compound	symmetry	case	theory	remark	result
the reaction CH2CCH2* + O* → CH2CCH* + OH* on Ru(10-11)	-	-	optB88-vdW//rev-vdW-DF2	the same calculation in rev-vdW-DF2 missed its lab check	energy barrier measured from the isolated adsorbed reactants 1.21 eV
alpha-alumina	#167	Cu atom occupying an Al lattice site (Cu_{Al}), charge +1, spin 1/2, about C1 symmetry, nucleus: Al with 6 O at 1.84 to 1.96 Å, 2.81 Å from the atom with the most spin	DD-PBE0 on HSE06 geometries	-	e²qQ/h of ²⁷Al -1.94 MHz; Voronoi atomic spin population ρ -0.002 electrons
benzotriazole adsorbed on Si(100)-(2×1), with one H on each dimer atom	-	coverage 0.85 per nm², intact	r2SCAN+rVV10	-	shortest nonbonded C···H distance between adsorbate C and surface H 2.69 Å
low-density a-InGaZnO₄ model with ρ = 5.53 g·cm⁻³	-	O atom (bonded to 1 Ga and 2 Zn; 3.81 Å from the defect) at an O vacancy (charge 0; the missing O was bonded to 1 In, 2 Ga and 1 Zn; nearest metals Zn at 1.5 Å, Ga at 1.7 Å, Ga at 2.3 Å, In at 2.4 Å and Ga at 3.7 Å)	DFT-r2SCAN	not checked against measurements; a learned potential made the glass; with the core hole its sign may differ	ΔEB(O 1s, initial state) with respect to the pristine-film O average -0.58 eV; initial-state contribution to the O 1s binding energy shift, referenced to the same atom with no defect present 0.01 eV
bare monoclinic HfO2(-111)	-	band of the symmetric C-H stretch of CH3 bonded to N (one mode per cell) at the reacting site after the step SiMe3(NMe2) → SiMe3* + NMe2*, 1.3 nm² cell	DFT-PBEsol	such values missed their lab check in r2SCAN+rVV10; the product may have lower forms	harmonic frequency ω 2886 cm⁻¹
amorphous oxide of In and Zn in the atomic ratio 1:3	-	O atom (bonded to 4 In; 3.63 Å from the defect) at interstitial H (charge +1; as a hydroxyl; nearest metals Zn at 2.4 Å, Zn at 2.5 Å, Zn at 2.6 Å, In at 2.7 Å and Zn at 2.8 Å)	LAK on r2SCAN geometries	such values missed their lab check; a learned potential made the glass; includes a lasting rearrangement of the glass	¹⁷O NMR quadrupolar coupling parameter C_Q 3.28 MHz
amorphous phase of Al₂SiO₅	-	reaction Si-O + NH3 → Si-NH2 + H-O of one molecule with one Si-O bond, lowest found in a search over such bonds	PBE0-D3(BJ) on r2SCAN+rVV10 geometries	barely checked against measurements; a learned potential made the glass; probably about 0.2 eV too low, to judge by coupled cluster on molecules; the search is unsure in glasses with a metal; the attacked bond doesn't fully break	E(TS) − E(free molecule) − E(empty glass) 0.50 eV
Cl atom elimination from ICl₃ upon gas-phase electron capture to leave the ICl₂⁻ anion	-	-	PBE0-D3(BJ)//ωB97X-D3(BJ)	not checked against measurements	thermodynamic threshold energy at 0 K -2.72 eV
interstitial H near the SiO₂/Si₀.₇₅Ge₀.₂₅(001) interface, with the Si₀.₇₅Ge₀.₂₅ strained to Si	-	0.4 Å into the amorphous SiO2 from interface 1, bonded to 1 Si at charge +1, bonded to 1 Si at charge -1, Fermi level at the VBM of Si0.75Ge0.25, against H2 molecules	DFT-HSE06	one site in one model; includes a wider rearrangement of the stack; not checked against measurements	E^f (q = -1) 1.28 eV
neutral Nb atom interacting with a neutral Ag atom in vacuum	-	lowest electronic state found, positive if the Ag end is positive	scalar-relativistic r2SCAN	-	dipole moment μ at an interatomic distance of 1.3 Å -5.26 D; dipole moment μ at an interatomic distance of 1.4 Å -2.26 D; dipole moment μ at an interatomic distance of 1.5 Å -2.11 D; dipole moment μ at an interatomic distance of 1.6 Å -1.91 D; dipole moment μ at an interatomic distance of 1.8 Å -1.75 D; dipole moment μ at an interatomic distance of 2 Å -1.59 D
a shorted capacitor of polar (Pca21) Hf0.5Zr0.5O2 (111) between Mo(111) electrodes	-	6 cation planes thick, ordered alloy, bcc Mo strained to fit the film, abrupt single-domain model, polarization counted from cubic fluorite	TASK on r2SCAN+rVV10 geometries	not checked against measurements; the electrode is strained by up to 7.2%	electric field in the film perpendicular to the interfaces (positive in the polarisation direction) 2.5 MV/cm
wurtzite AlN with 50% Sc on the cation sublattice	-	(0001) film at 0% biaxial strain, one quasi-random Al24Sc24N48 cell	r2SCAN+rVV10	-	density ρ 3.474 g/cm3; effective frequency of polar phonons polarised perpendicular to c 593 cm⁻¹; effective frequency of polar phonons polarised along c 400 cm⁻¹
amorphous In-Ga-Zn oxide (In:Ga:Zn = 1:2:1)	-	Zn atom (bonded to 4 O; 2.83 Å from the defect) at interstitial H (charge -1; as H on metal; nearest metals Zn at 1.8 Å, In at 1.9 Å, Zn at 2.8 Å, Ga at 3.0 Å and Zn at 3.2 Å)	LAK on r2SCAN geometries	such values missed their lab check; a learned potential made the glass; usually not the lowest form at this charge; includes a lasting rearrangement of the glass	QCC C_Q for Zn-67 -21.0 MHz
OH-terminated α-cristobalite SiO₂(101), 4.9 single SiOH/nm²	-	reaction O-SiMe3* + O3 → O-SiMe2(OOOMe)* (oxidant's insertion; following O-H* + SiMe3(NMe2) → O-SiMe3* + HNMe2; the grafted Si is bonded to one O of the surface), 1.63 nm² cell	r2SCAN+rVV10	-	change in activation energy on including ZPE, with the adsorbed state as the initial state 0.00 eV; change in the transition-state energy on including ZPE, versus separated reactants 0.03 eV; ZPE correction to the adsorption energy of the unreacted adsorbed state 0.03 eV; difference in zero-point energy between the product and the separated reactants (product minus reactants) 0.18 eV
the reaction SiH2N(CH3)2* → N(CH3)2* + SiH2* on Si-terminated tetragonal MoSi2(112)	-	-	harmonic transition-state theory on RPBE//rev-vdW-DF2	-	log10 k_fwd (s⁻¹) at 200 °C 9.7; log10 k_fwd (s⁻¹) at 300 °C 10.3; log10 k_fwd (s⁻¹) at 400 °C 10.7; log10 of the reverse reaction rate per site in s⁻¹ at unit coverages and 300 °C 6.8
bond cleavage in gaseous SnOBr⁻ yielding SnBr⁻ and a neutral O atom	-	-	ωB97M-V//ωB97X-D3(BJ)	not checked against measurements	dissociation energy at 0 K 5.21 eV
acetic acid adsorbed on a free monolayer of WSe2	-	coverage 0.66 per nm², intact	HSE06-D3//r2SCAN+rVV10	not checked against measurements	binding energy to the surface (negative if bound) -0.40 eV
(112̄3) twin GB in TaN (WC prototype)	-	-	r2SCAN + Landauer transport	this method missed its lab check on pure metals' clean boundaries; sensitive to the cell, as the crystal has few channels	RA product 52.2 fΩ m²; mean electron reflection probability 58.8 %; Landauer conductance per unit area 0.01127 ×10¹⁵ S/m²
the gas-phase dissociation Si2H5(NiPr2)⁻ → SiH3SiHN(CH(CH3)2)2 + H⁻	-	parent molecule: (diisopropylamino)disilane	ωB97M-V//ωB97X-D3(BJ)	not checked against measurements; the ion is at best metastable	dissociation energy at 0 K 2.23 eV
gaseous GaF2(OCH3)	-	-	RPBE//r2SCAN+rVV10	only r2SCAN+rVV10 has a lab check's verdict	ΔE_dim per dimer, negative when the dimer is bound -1.67 eV
a-InGaZnO (In:Ga:Zn = 1:1:4)	-	O atom (neighbours Zn at 1.94 Å (which has 4 O), Zn at 1.96 Å (4 O), Zn at 1.97 Å (4 O), Zn at 2.05 Å (5 O)), defect-free, quenched sample 4	LAK ΔSCF on r2SCAN geometries	not checked against measurements; a learned potential made the glass	EB(O 1s) − ⟨EB(O 1s, defect-free film)⟩ -0.16 eV
W(110) (clean surface)	-	bis(tert-butylimido)bis(dimethylamido)molybdenum adsorbed on a full inhibitor layer of acetylacetone (enol) (bound by Hacac → C5H7O2* + ½ H2; 2.7 per nm²), less one molecule per cell,, 1.48 nm² cell	transition-state theory on r2SCAN+rVV10	not checked against measurements; the inhibitors move aside, over an unknown barrier; with estimated vibrations	lg(k_des/s⁻¹), molecular desorption, T = 150 °C 12.1
a free-standing (001) film of 6 cation layers cut from polar orthorhombic (Pca21) ZrO2	-	polar axis c, with 1 H2O taken up on each face per 27 Å² cell, faces named by its polarization as cut	r2SCAN+rVV10	not checked against measurements; the film left that phase as it relaxed, and what it became depends on the search; sensitive to the arrangement of H; the k-mesh can miss a band edge	ionisation energy of the positively polarised face 7.01 eV; ionization potential of the negatively polarized surface 7.11 eV; χ (P⁺ surface) 2.82 eV; Eea (negatively polarised face) 2.91 eV; computed energy gap (counting any surface states) 4.2 eV
CH₃* → CH₂* + H* on the Si-terminated C54-TiSi₂(111) surface	-	-	RPBE//rev-vdW-DF2	-	ETS − EIS, with the adsorbed reactant as initial state 0.96 eV
adsorbate-free CoSi₂(111) cut to expose an intact Si-Co-Si sandwich layer	-	C atom (bonded to 3 H and C) of intact adsorbed BuSH, coverage 0.91 per nm²	r2SCAN ΔSCF on r2SCAN+rVV10 geometries	its lab check passed, but had no case like this; the hole is probably overscreened in this small cell	C 1s core-level binding energy (CLBE, Fermi-level reference, aligned to one measured peak) 284.75 eV
β-Si₃N₄(0001) with 6.0 × 10^14 cm⁻² NH₂ and 6.0 × 10^14 cm⁻² NH	-	etch step (*N)2(*NH)SiF + COF2(g) → (*N)2SiF2 + *NH(COF) (COF2 breaking the Si-N back bond (to *NH)), 1.50 nm² cell	transition-state theory on ωB97M-V//r2SCAN+rVV10	r2SCAN+rVV10 missed its lab check on barriers	log10(rate/s⁻¹) per free site, from the gas at 1 Torr and 25 °C -38.6; log10(rate/s⁻¹) per free site, from the gas at 1 Torr and 250 °C -22.1; log10(rate/s⁻¹) per free site, from the gas at 1 Torr and 600 °C -13.2; log10 of the rate coefficient in s⁻¹ for crossing the activation barrier from the adsorbed state, 25 °C -33.2; log10 of the rate coefficient in s⁻¹ for crossing the activation barrier from the adsorbed state, 250 °C -14.6; log10 of the rate coefficient in s⁻¹ for crossing the activation barrier from the adsorbed state, 600 °C -4.7
bare Mo(110)	-	surface Mo atom (bonded to 10 Mo, and to O and C of the adsorbate; level with the adsorbate-free surface's top heavy atom; one of 4 alike) beside the adsorbed product of the step Ru(dmbd)(CO)3 → Ru(dmbd)(CO)2* + CO* (dmbd = 2,3-dimethylbutadiene), coverage 0.89 per nm²	r2SCAN on r2SCAN+rVV10 geometries	the product may have lower forms	net Bader charge of the molybdenum atom in the ground state 0.33 e; Bader charge on Mo in the core-hole state, including the charge of the hole -0.13 e; spread of the Mo 3d5/2 initial-state shifts across like atoms (highest minus lowest) 0.13 eV
Hf₀.₅Zr₀.₅O₂:Ho (Pca2₁, 6.25% cation-site substitution, 1.56% of O sites vacant for charge balance)	-	stress-free, one quasi-random Hf15Zr15Ho2O63 cell, single domain, axis 1 the long one and 3 along the polarization as counted from fluorite	r2SCAN+rVV10	-	clamped-ion piezoelectric stress constant e33 0.60 C/m²; piezoelectric tensor component e33, internal-displacement contribution -2.03 C/m²; elastic stiffness coefficient C33, clamped-ion contribution 429 GPa
HfZrO4	Pc	Ga on Hf's site, polar orthorhombic phase, Hf and Zr in alternate (001) planes, charge +1, spin 1, about C1 symmetry, nucleus: O with 2 Hf at 2.09 to 2.19 Å, 1 Zr at 2.24 Å and 1 O at 2.26 Å, 5.03 Å from the atom with the most spin	PBEsol on HSE06 geometries	a lower, rearranged state exists	a_iso(¹⁷O) -19.4 MHz; b(¹⁷O) in A∥ = a + 2b -27.4 MHz; ¹⁷O quadrupole coupling constant -4.43 MHz; Voronoi atomic spin population ρ 0.350 electrons
Pca2₁ HfO₂ with 12.5% Ce on the cation sites	-	(111) film at 0% biaxial strain, one quasi-random Hf28Ce4O64 cell, single domain, axis 1 the long one and 3 along the polarization as counted from fluorite	DFT-r2SCAN	not checked against measurements	stiffness matrix element C11 350 GPa; stiffness matrix element C22 395 GPa; stiffness matrix element C33 391 GPa; stiffness matrix element C23 137 GPa; stiffness matrix element C13 112 GPa; stiffness matrix element C12 141 GPa
diamond-cubic Ge	Fd-3m	Mn on Ge's site, net spin 3 μB at charge 0 and 4 μB at charge -1	HISS	may be a broken-symmetry spin state; such barriers missed their lab check, and real ones can be far lower	activation barrier for capture of a hole at charge -1, Marcus model 0.12 eV
gas-phase dissociative ionization e⁻ + HfCl3(SMe) → HfCl3 + SMe⁺ + 2 e⁻	-	-	CCSD(T)//ωB97X-D3(BJ)	not checked against measurements	thermodynamic threshold energy at 0 K 13.09 eV